First-principles data

* Mn-Au-Ag compound MnAu2Ag6 in P-1: PBEsol+DMFT long-time d-shell moment in the paramagnet (maximum over sites) 3.830 μ_B, largest instantaneous d-shell magnetic moment 3.906 μ_B
* MoVSe3Te in P3m1, Sb substituting for V, 1 in 4: PBEsol+DMFT long-time d-shell moment in the paramagnet (maximum over sites) 0.734 μ_B, largest instantaneous d-shell magnetic moment 1.956 μ_B
* nickel indium selenide (Ni5InSe) in P4/mmm, S at the Se position, substituted fraction x = 1/4: PBEsol+DMFT long-time d-shell moment in the paramagnet (maximum over sites) 0.090 μ_B, largest instantaneous d-shell magnetic moment 0.986 μ_B
* CoRuP2 in P21/m, (001) surface, 5.8 Å film: PBEsol+DMFT long-time d-shell moment in the paramagnet (maximum over sites) 0.119 μ_B, largest instantaneous d-shell magnetic moment 1.470 μ_B, quasiparticle mass enhancement 1/Z 1.187